{"formula": "ruthenium monosilicide", "sg": "Pnma, #62", "xc": "GGA-PBEsol", "elastic Debye temperature [K]": 523.2}
{"formula": "lutetium scandium boride Lu₃ScB₈", "sg": "P6/mmm, #191", "xc": "GGA-PBEsol", "elastic Debye temperature [K]": 696.3}
{"formula": "Ga₃Al₂N₄As", "sg": "Cm, #8", "xc": "SevenNet-l3i5 (machine-learned potential)", "elastic Debye temperature [K]": 496.9}
{"formula": "magnesium mercury zinc selenide MgHgZn₂Se₄", "sg": "P3m1, #156", "xc": "GGA-PBEsol", "elastic Debye temperature [K]": 211.7}